First-principles data

revPBE gives a cadmium-for-gallium substitution in Cu₂GaAlO₄ (P3̄m1, No. 164) (1 in every 4 substituted) a net spin moment of the cell of 0.997 μB and a largest spin moment on one atom of 0.084 μB.

LDA gives a nickel-for-manganese substitution in MnCo₂ (P3̄m1, No. 164) (1 in every 9 substituted) a density of states within about 0.4 eV of the Fermi level of 1.538 states/eV per atom.

HSEsol gives the (100) surface of Hg₂ZnSeTe₂ (Imm2, No. 44) (8.8 Å thin film) an electron affinity of 4.2 eV.

LDA gives the (100) surface of InAl₂As₃ (I4̄m2, No. 119) (8.2 Å thin film) an ionization potential of 5.3 eV.

GGA-PBEsol gives the (010) surface of TaNbW₂O₈ (Cmm2, No. 35) (10.5 Å thin film) a density of states within about 0.2 eV of the Fermi level of 0.415 states/eV per atom.

r²SCAN predicts that SnGeSi₄ (Imm2, No. 44) has a lattice constant a of 3.985 Å, a lattice constant b of 11.99 Å, a lattice constant c of 5.670 Å, a density of 3.723 g/cm³, a mean distance to the nearest neighbour of 2.401 Å and a shortest distance between two atoms other than H of 2.355 Å.

PET-OMat-S (machine-learned potential) gives Cs₂SnGeBr₃Cl₃ (Pmmm, No. 47) a shear modulus (Hill average) of 10.51 GPa, a Young's modulus (Hill average) of 27.28 GPa and a highest zone-centre vibration of the computed cell of 220.3 cm⁻¹.

PET-OMAD-S (machine-learned potential) predicts that SnGe₃S₆Se₂ (R3̄m, No. 166) has a bulk modulus of 48 GPa.